Simulation summary

At the HSE06 level, Al2NP (Pmc2_1) (-3% biaxial strain in the (010) plane, other dimensions held) shows a computed minimum direct band gap of 1.492 eV. At the PBEsol level, MoO5W (Amm2) shows a mean density of states in a window of roughly ±0.2 eV centred on E_F of 0.328 states/eV per atom, a Voigt–Reuss–Hill shear modulus of 90.70 GPa, a Young's modulus (Voigt–Reuss–Hill average) of 241.2 GPa, a Hill-averaged Poisson ratio of 0.330, a longitudinal sound velocity v_l (polycrystalline) of 7.391 km s⁻¹ and a v_t (polycrystal) of 3.723 km s⁻¹. According to PBEsol, GaMoY (P4/nmm) (remark: without LO-TO splitting) has a highest optical phonon frequency at Γ of 243 cm^-1. At the PET-MAD-S 1.6 (machine-learned potential) level, At3CsRb2 (P-3m1) shows a mean atomic volume of 59.9 Å^3/atom. According to r2SCAN+SOC, GaRu2Sc (Fm-3m) has a mean density of states in a window of roughly ±0.2 eV centred on E_F of 1.097 states/eV per atom and a mean Fermi speed of 3.502 10⁵ m/s. According to r²SCAN, AlO4Sb (P3_121) has a mass per unit volume of 3.829 g/cm^3, a mean nearest-neighbour (NN) spacing of 1.770 Å, a lattice constant a of 5.206 Å, a cell length c of 11.79 Å and a ⟨d⟩ from the Sb site to its 4 NNs of 1.864 Å. According to MACE-MPA-0 (machine-learned potential), La3SSb2 (P-3m1) has a Voigt–Reuss–Hill shear modulus of 30.80 GPa, a Young's modulus (Voigt–Reuss–Hill average) of 77.97 GPa, an elastic tensor component C11 of 91.90 GPa, an elastic tensor component C12 of 32.37 GPa, an elastic tensor component C13 of 42.08 GPa and an elastic tensor component C33 of 82.13 GPa. According to PBEsol, ordered Sc0.5In0.25Al0.25N (Pm) has a frequency of the lowest Γ-point optical mode (negative values denote imaginary frequencies) of 113.3 cm^-1.